According to LDA, Nb₅Mo₃ in P4/mmm, #123 (remark: doubtful: it includes the strain energy of another functional's geometry) has a formation energy of -0.1 eV per atom.
According to rev-vdW-DF2, TiPt2S2Se4 in Cm has a formation energy of -0.7 eV per atom.
According to HSE06, PbBeZn2Se4 in P3m1 has a formation energy of -0.7 eV per atom.
At the PBEsol level, MgPb₄S₂Se₃ in R3m, #160 shows a formation energy of -0.5 eV per atom.
At the MACE-MPA-0 (machine-learned potential) level, AlZnSbO in P4/nmm, #129 shows a formation energy of -1.0 eV per atom.
At the HSE06 level, Mn₂Pd₄InPb in R-3m, #166 (remark: doubtful: it includes the strain energy of another functional's geometry) shows a formation energy of -0.6 eV per atom.
At the PET-OMat-S (machine-learned potential) level, NbRh2 in Fd-3m shows a formation energy of -0.2 eV per atom.
According to SCAN+rVV10, MnS5F in C2 (remark: doubtful: it includes the strain energy of another functional's geometry) has a formation energy of -0.6 eV per atom.
At the r²SCAN level, Li3LaAs2 in P-3m1 shows a formation energy of -1.2 eV per atom.
According to PET-MAD-S 1.6 (machine-learned potential), CaAu₂Si₂ in I4/mmm, #139 has a formation energy of -0.5 eV per atom.
According to r²SCAN, Be₃HgZn₃Se₇ in R3m, #160 has a formation energy of -0.7 eV per atom.
According to PBEsol, Y₄SnGeSe₂ in P2/m, #10 has a formation energy of -1.4 eV per atom.
When Ni3Al (Pm-3m) is measured, the formation enthalpy is -153 kJ/mol (298 K, Knudsen effusion mass spectrometry). At the PBEsol level, Ni₃Al in Cmmm, #65 shows a formation energy of -0.4 eV per atom.
According to LDA, Mo₃Se₄Te₂ in P3m1, #156 (remark: doubtful: it includes the strain energy of another functional's geometry) has a formation energy of -0.5 eV per atom.
At the SevenNet-0 (machine-learned potential) level, NdSCl in P4/nmm shows a formation energy of -2.1 eV per atom.
According to PBEsol, In₅N₂As₂Sb in Cm, #8 has a formation energy of 0.1 eV per atom.
At the r²SCAN+rVV10 level, LaCoNiGa₅ in C2/m, #12 (remark: doubtful: it includes the strain energy of another functional's geometry) shows a formation energy of -0.5 eV per atom.
At the LAK level, YSc₂SnC in P4/mmm, #123 (remark: doubtful: it includes the strain energy of another functional's geometry) shows a formation energy of -0.7 eV per atom.
At the LDA level, CaZrPb₂O₆ in F-43m, #216 (remark: doubtful: it includes the strain energy of another functional's geometry) shows a formation energy of -2.2 eV per atom.
At the r²SCAN level, K₄NiPdSe₄ in C2/m, #12 shows a formation energy of -1.0 eV per atom.
At the r²SCAN level, WMo2VO8 in P2/m shows a formation energy of -2.2 eV per atom.
At the PBEsol level, Hf₂TiMo₃C₂ in P3m1, #156 shows a formation energy of -0.2 eV per atom.
At the LDA level, Zr₂PdZn in Fm-3m, #225 (remark: doubtful: it includes the strain energy of another functional's geometry) shows a formation energy of -0.4 eV per atom.
At the r²SCAN level, V₃Co₄Si in Pmmm, #47 shows a formation energy of -0.3 eV per atom.
At the MS1 level, Li4LuSc3Te8 in C2/m (remark: doubtful: it includes the strain energy of another functional's geometry) shows a formation energy of -1.2 eV per atom.
At the LDA level, TaNbReS₆ in Cm, #8 shows a formation energy of -1.1 eV per atom.
At the RPA@PBEsol level, MoFe₃B₄ in Pm, #6 (remark: doubtful: it includes the strain energy of another functional's geometry) shows a formation energy of -0.3 eV per atom.
At the rev-vdW-DF2 level, WInOCl₄ in C2/m, #12 shows a formation energy of -1.3 eV per atom.
At the HSE06 level, MgZn₂HgSe₄ in I-4, #82 shows a formation energy of -0.9 eV per atom.
According to LAK, Be₂CdZn₂Se₅ in I-4m2, #119 (remark: doubtful: it includes the strain energy of another functional's geometry) has a formation energy of -0.8 eV per atom.
According to PBEsol, Ta₃Cu₅ in Cmmm, #65 has a formation energy of 0.2 eV per atom.
At the PBEsol level, Ta₅Ga₂C₃ in R-3m, #166 shows a formation energy of -0.6 eV per atom.